Compound  Space group  System  Theory  Result
(100)-oriented Pd4Au3Sn2 surface  C2/m, No. 12  slab thickness = 8.4 Å  r²SCAN  average nearest-neighbor distance ⟨dNN⟩ 2.729 Å; extent of the slab's atomic coordinates along the surface normal 6.842 Å; shortest interatomic distance 2.645 Å
(001)-oriented NbSn surface  Cmcm, No. 63  slab thickness = 11.1 Å  r²SCAN  average nearest-neighbor distance ⟨dNN⟩ 2.756 Å; extent of the slab's atomic coordinates along the surface normal 8.962 Å; shortest interatomic distance 2.712 Å
(11-20)-oriented ordered In0.5Ga0.5As0.5Sb0.5 surface  P3m1, No. 156  slab thickness = 4.3 Å  PBEsol  average nearest-neighbor distance ⟨dNN⟩ 2.501 Å; extent of the slab's atomic coordinates along the surface normal 2.757 Å; shortest interatomic distance 2.410 Å
RbAuCdS2  Pcca  (001) surface, 10.4 Å film  r²SCAN  average nearest-neighbor distance ⟨dNN⟩ 2.527 Å; extent of the slab's atomic coordinates along the surface normal 10.65 Å; shortest interatomic distance 2.306 Å
BiSeBr  P3m1  sheet, 1 layer  HSE06+D3  average nearest-neighbor distance ⟨dNN⟩ 2.907 Å; z_max − z_min of the atomic positions 3.429 Å; a 4.134 Å
BaPb2C2O6F2  R-3m, No. 166  isolated sheet, 1-layer  r2SCAN+rVV10  average nearest-neighbor distance ⟨dNN⟩ 1.678 Å; z_max − z_min of the atomic positions 5.547 Å; a 5.094 Å
(100)-oriented D0a TiCu3 surface  -  slab thickness = 4.3 Å  r²SCAN  average nearest-neighbor distance ⟨dNN⟩ 2.491 Å; extent of the slab's atomic coordinates along the surface normal 2.734 Å; shortest interatomic distance 2.462 Å
(110)-oriented FeZn2 surface  I4/mmm, No. 139  slab thickness = 5.5 Å  r²SCAN  average nearest-neighbor distance ⟨dNN⟩ 2.557 Å; extent of the slab's atomic coordinates along the surface normal 3.760 Å; shortest interatomic distance 2.470 Å
HfTi2Sb  Cmcm  (001) surface, 7.8 Å film  r²SCAN  average nearest-neighbor distance ⟨dNN⟩ 2.790 Å; extent of the slab's atomic coordinates along the surface normal 6.538 Å; shortest interatomic distance 2.660 Å
(001)-oriented NbNiGe surface  I4/mmm, No. 139  slab thickness = 12.9 Å  r²SCAN  average nearest-neighbor distance ⟨dNN⟩ 2.503 Å; extent of the slab's atomic coordinates along the surface normal 10.40 Å; shortest interatomic distance 2.406 Å
(001)-oriented La8PdSn2 surface  C2/m, No. 12  slab thickness = 6.4 Å  PBEsol  average nearest-neighbor distance ⟨dNN⟩ 3.087 Å; extent of the slab's atomic coordinates along the surface normal 4.601 Å; shortest interatomic distance 2.851 Å
(11-20)-oriented Ta3AsP2 surface  P-6m2, No. 187  slab thickness = 6.6 Å  r²SCAN  average nearest-neighbor distance ⟨dNN⟩ 2.480 Å; extent of the slab's atomic coordinates along the surface normal 5.748 Å; shortest interatomic distance 2.436 Å